1. gas-phase dissociative electron attachment e⁻ + SnMe(OMe)2 → Sn(OMe)2 + CH3⁻: PBE0-D3(BJ)//ωB97X-D3(BJ) (remark: not checked against measurements) thermodynamic energy threshold E_thr at 0 K 0.89 eV
2. the gas-phase ion-pair formation e⁻ + InI → In⁺ + I⁻ + e⁻: ωB97M-V//ωB97X-D3(BJ) (remark: not checked against measurements) thermodynamic energy threshold E_thr at 0 K 5.95 eV
3. gas-phase electron-impact dissociative ionization FeBr2(CO) + e⁻ → CO⁺ + FeBr2 + 2e⁻: r2SCAN-D4//ωB97X-D3(BJ) (remark: not checked against measurements) thermodynamic energy threshold E_thr at 0 K 14.64 eV
4. the gas-phase dissociative ionization e⁻ + TiCpF2 → TiCpF⁺ + F + 2 e⁻: B2GP-PLYP-D3(BJ)//ωB97X-D3(BJ) (remark: not checked against measurements) thermodynamic energy threshold E_thr at 0 K 12.55 eV
5. gas-phase dissociative ionization e⁻ + Te(tBu) → Te⁺ + tBu + 2 e⁻: PBE0-D3(BJ)//ωB97X-D3(BJ) (remark: not checked against measurements) thermodynamic energy threshold E_thr at 0 K 10.94 eV
6. the gas-phase dissociative ionization e⁻ + CoOI2 → CoI2 + O⁺ + 2 e⁻: ωB97M-V//ωB97X-D3(BJ) (remark: not checked against measurements; a ground state's spin is unsure) thermodynamic energy threshold E_thr at 0 K 15.41 eV
7. loss of H⁻ from CHF2CN on gas-phase electron attachment to leave neutral CF2CN, parent molecule: difluoroacetonitrile: B2GP-PLYP-D3(BJ)//ωB97X-D3(BJ) (remark: not checked against measurements) thermodynamic energy threshold E_thr at 0 K 3.55 eV
8. gas-phase dissociative ionization e⁻ + MoCl(OEt) → MoCl⁺ + OEt + 2 e⁻: r2SCAN-D4//ωB97X-D3(BJ) (remark: not checked against measurements; a structure keeps a stray imaginary mode) thermodynamic energy threshold E_thr at 0 K 11.77 eV
9. the gas-phase dissociative ionization e⁻ + TeHEt → TeH + C2H5⁺ + 2 e⁻: CCSD(T)//ωB97X-D3(BJ) (remark: not checked against measurements) thermodynamic energy threshold E_thr at 0 K 10.21 eV
10. gas-phase dissociative electron attachment e⁻ + 1-C4H8 → CH3CHCHCH2⁻ + H, parent molecule: 1-butene: PBE0-D3(BJ)//ωB97X-D3(BJ) (remark: not checked against measurements) thermodynamic energy threshold E_thr at 0 K 3.00 eV
11. gas-phase dissociative ionization e⁻ + NHiPr → iPr⁺ + NH + 2 e⁻, parent molecule: isopropylaminyl radical: r2SCAN-D4//ωB97X-D3(BJ) (remark: not checked against measurements) thermodynamic energy threshold E_thr at 0 K 10.58 eV
12. gas-phase dissociative electron attachment e⁻ + CH3C≡CH → C2H + CH3⁻, parent molecule: propyne: CCSD(T)//ωB97X-D3(BJ) (remark: not checked against measurements) thermodynamic energy threshold E_thr at 0 K 5.33 eV
13. ion-pair production in the gas phase (e + InH(NH2) → InH⁺ + NH2⁻ + e): ωB97M-V//ωB97X-D3(BJ) (remark: not checked against measurements) thermodynamic energy threshold E_thr at 0 K 9.01 eV
14. gas-phase EI fragmentation C2N2 + e⁻ → [NCC]⁺ + N + 2e⁻, parent molecule: cyanogen: CCSD(T)//ωB97X-D3(BJ) thermodynamic energy threshold E_thr at 0 K 19.30 eV
15. gas-phase dissociative ionization e⁻ + PhCN → Ph⁺ + CN + 2 e⁻, parent molecule: benzonitrile: CCSD(T)//ωB97X-D3(BJ) thermodynamic energy threshold E_thr at 0 K 13.97 eV
16. gas-phase dissociative electron attachment e⁻ + toluene → CH2Ph⁻ + H: PBE0-D3(BJ)//ωB97X-D3(BJ) (remark: not checked against measurements) thermodynamic energy threshold E_thr at 0 K 2.85 eV
17. gas-phase ion-pair dissociation e⁻ + AlF3(C2H4) → AlF2(C2H4)⁺ + F⁻ + e⁻: B2GP-PLYP-D3(BJ)//ωB97X-D3(BJ) (remark: not checked against measurements) thermodynamic energy threshold E_thr at 0 K 10.25 eV
18. gas-phase dissociative electron attachment e⁻ + AsMe → As + CH3⁻: B2GP-PLYP-D3(BJ)//ωB97X-D3(BJ) (remark: not checked against measurements) thermodynamic energy threshold E_thr at 0 K 2.36 eV
19. the gas-phase dissociative ionization e⁻ + Nb(O)H2 → NbH2⁺ (rearranged) + O + 2 e⁻: CCSD(T)//ωB97X-D3(BJ) (remark: not checked against measurements; a large triples correction) thermodynamic energy threshold E_thr at 0 K 15.07 eV
20. gas-phase dissociative electron attachment e⁻ + MoCl2(PMe3) → MoCl(PMe3) + Cl⁻: ωB97M-V//ωB97X-D3(BJ) (remark: not checked against measurements) thermodynamic energy threshold E_thr at 0 K 0.54 eV
21. H-loss channel forming MoO2Cl⁻ in DEA to gaseous MoO2HCl: PBE0-D3(BJ)//ωB97X-D3(BJ) (remark: not checked against measurements; a ground state's spin is unsure) thermodynamic energy threshold E_thr at 0 K 0.38 eV
22. the gas-phase ion-pair formation e⁻ + ScH(NHMe)2 → ScH(NHMe)⁻ + NHMe⁺ (rearranged) + e⁻: ωB97M-V//ωB97X-D3(BJ) (remark: not checked against measurements) thermodynamic energy threshold E_thr at 0 K 9.39 eV
23. Cl-loss channel forming TaCl2Br2⁻ in DEA to gaseous TaCl3Br2: ωB97M-V//ωB97X-D3(BJ) (remark: not checked against measurements) thermodynamic energy threshold E_thr at 0 K 1.39 eV
24. the gas-phase dissociative electron attachment e⁻ + La(tBu)Cl2 → LaCl2⁻ + tBu: r2SCAN-D4//ωB97X-D3(BJ) (remark: not checked against measurements) thermodynamic energy threshold E_thr at 0 K 1.07 eV
25. dissociative ionization of gaseous SiH3(NCO) into SiH2(NCO) + H⁺ + 2 e⁻ by electron impact: B2GP-PLYP-D3(BJ)//ωB97X-D3(BJ) (remark: not checked against measurements) thermodynamic energy threshold E_thr at 0 K 17.41 eV
26. gas-phase dissociative ionization e⁻ + AsH2Et → AsHEt⁺ + H + 2 e⁻: CCSD(T)//ωB97X-D3(BJ) (remark: not checked against measurements) thermodynamic energy threshold E_thr at 0 K 11.07 eV
27. gas-phase dissociative ionization e⁻ + GeMe2(tBu) → GeMe(tBu) + CH3⁺ + 2 e⁻: r2SCAN-D4//ωB97X-D3(BJ) (remark: not checked against measurements) thermodynamic energy threshold E_thr at 0 K 12.28 eV
28. gas-phase ion-pair formation e⁻ + Mo(CO)2(CNMe) → Mo(CO)2⁺ + CNMe⁻ (as loosely held pieces) + e⁻, CNMe: methyl isocyanide: ωB97M-V//ωB97X-D3(BJ) (remark: not checked against measurements; unsure, as CCSD(T) disagrees) thermodynamic energy threshold E_thr at 0 K 9.16 eV
29. gas-phase ion-pair dissociation e⁻ + BHBr → BH⁺ + Br⁻ + e⁻: ωB97M-V//ωB97X-D3(BJ) (remark: not checked against measurements) thermodynamic energy threshold E_thr at 0 K 10.03 eV
30. the gas-phase dissociative electron attachment e⁻ + MnO(OH)2 → Mn(OH)2 + O⁻: r2SCAN-D4//ωB97X-D3(BJ) (remark: not checked against measurements; the double hybrid and the other functionals disagree) thermodynamic energy threshold E_thr at 0 K 2.48 eV
31. the gas-phase dissociative ionization e⁻ + AlMeI → AlI + CH3⁺ + 2 e⁻: r2SCAN-D4//ωB97X-D3(BJ) (remark: not checked against measurements) thermodynamic energy threshold E_thr at 0 K 11.80 eV
32. neutral loss of CO on electron ionization of gaseous RhBr(CO)2 (products: RhBr(CO)⁺ + CO + 2 e⁻): PBE0-D3(BJ)//ωB97X-D3(BJ) (remark: not checked against measurements) thermodynamic energy threshold E_thr at 0 K 10.94 eV